Computed values

At the r2SCAN with HSE06 band edges level, H at an interstitial site (H$_\text{i}$) in Ag2 In1 O4 Sc1 [P-3m1, no. 164] (assuming phase equilibrium with the bulk decomposition products) shows an E$_f$(q = +1, E$_F$ = E$_{VBM}$) of 0.17 eV, an E$_f$(q = 0, E$_F$ = E$_{VBM}$) of 2.29 eV and an E$_f$(q = -1, E$_F$ = E$_{VBM}$) of 4.80 eV.
At the r2SCAN with HSE06 band edges level, a C dopant on an O site (CO) in Ag1 In1 O8 S2 [C2/m, no. 12] (Wyckoff site 4i, x = 0.25, y = 0, z = 0.44) shows a number of unpaired electrons (q = +2) of 0.00, a number of unpaired electrons (q = +1) of 1, a number of unpaired electrons (q = 0) of 0.00, a number of unpaired electrons (q = -1) of 1 and a number of unpaired electrons (q = -2) of 0.00.
At the r2SCAN meta-GGA level, a self-trapped electron in zinc-blende GaP [F-43m] (remark: no self-trapped carrier was found) shows a polaron stabilization energy of 0.00 eV.
According to r2SCAN+rVV10 with HSE06 band edges, Cu at an interstitial site (Cu$_\text{i}$) in O5 Pd1 Se2 [C2/c, no. 15] (remark: further charges may be stable) has a PL FWHM (300 K, hole capture, initial charge 0) of 0.48 eV.